[r²SCAN with half a core hole] amorphous In-Zn oxide (In:Zn = 1:2), O atom (neighbours Zn at 1.88 Å (which has 3 O), In at 2.16 Å (5 O), In at 2.23 Å (6 O), In at 2.51 Å (6 O); 2.62 Å from the defect) at an O vacancy (charge +2; the missing O was bonded to 2 In and 2 Zn; nearest metals In at 2.2 Å, Zn at 2.3 Å, Zn at 2.4 Å, In at 2.6 Å and Zn at 3.4 Å) (remark: such values missed their lab check; a learned potential made the glass; includes a lasting rearrangement of the glass): shift of the onset of the O K-edge absorption (relative to the same atom without the defect) = -0.34 eV, shift of the centroid of the O K-edge absorption (relative to the same atom without the defect) = -0.34 eV
[r²SCAN with half a core hole] amorphous indium gallium zinc oxide with an atomic ratio of In:Ga:Zn = 2:1:3, O atom (of a hydroxyl; neighbours Zn at 1.93 Å (which has 5 O), In at 2.10 Å (6 O); H at 0.973 Å; 0.97 Å from the defect) at interstitial H (charge +1; as a hydroxyl; nearest metals Zn at 2.6 Å, Ga at 2.8 Å, In at 2.8 Å, In at 2.8 Å and Ga at 2.9 Å) (remark: such values missed their lab check; a learned potential made the glass; includes a lasting rearrangement of the glass): shift of the onset of the O K-edge absorption (relative to the same atom without the defect) = 1.07 eV, shift of the centroid of the O K-edge absorption (relative to the same atom without the defect) = 1.27 eV
[LAK with a full core hole on r²SCAN geometries] non-crystalline In-Ga oxide of metal composition In:Ga = 1:5, O atom (neighbours Ga at 1.85 Å (which has 4 O), Ga at 1.91 Å (4 O), Ga at 1.96 Å (4 O); 2.23 Å from the defect) at an O vacancy (charge +2; the missing O was bonded to 3 Ga; nearest metals Ga at 1.8 Å, Ga at 2.3 Å, Ga at 2.4 Å, Ga at 2.5 Å and In at 3.5 Å) (remark: such values missed their lab check; a learned potential made the glass): shift of the onset of the O K-edge absorption (relative to the same atom without the defect) = 0.23 eV, shift of the centroid of the O K-edge absorption (relative to the same atom without the defect) = -0.17 eV
[LAK with a full core hole on r²SCAN geometries] non-crystalline In-Ga oxide of metal composition In:Ga = 1:2, O atom (neighbours Ga at 1.91 Å (which has 4 O), Ga at 1.95 Å (4 O), In at 2.15 Å (5 O); 1.7 Å from the defect) at an O vacancy (charge +2; the missing O was bonded to 1 In and 2 Ga; nearest metals Ga at 1.8 Å, In at 2.1 Å, Ga at 2.6 Å, Ga at 3.2 Å and In at 3.3 Å) (remark: such values missed their lab check; a learned potential made the glass; includes a lasting rearrangement of the glass): shift of the onset of the O K-edge absorption (relative to the same atom without the defect) = -0.08 eV, shift of the centroid of the O K-edge absorption (relative to the same atom without the defect) = 0.29 eV
[LAK with a full core hole on r²SCAN geometries] amorphous Ga-Zn oxide (Ga:Zn = 1:2), O atom (of a hydroxyl; neighbours Zn at 1.97 Å (which has 4 O), Zn at 2.07 Å (4 O), Zn at 2.08 Å (4 O); H at 0.973 Å; 0.97 Å from the defect) at interstitial H (charge +1; as a hydroxyl; nearest metals Zn at 2.5 Å, Zn at 2.5 Å, Zn at 2.5 Å, Zn at 2.8 Å and Zn at 2.8 Å) (remark: such values missed their lab check; a learned potential made the glass): shift of the onset of the O K-edge absorption (relative to the same atom without the defect) = 2.52 eV, shift of the centroid of the O K-edge absorption (relative to the same atom without the defect) = 0.77 eV